compound & space group & functional & average volume per atom [Å³ per atom] \\
\hline
Ta$_2$Co$_3$Au$_2$ & R$\bar{3}$m, no. 166 & BEEF-vdW & 15.4 \\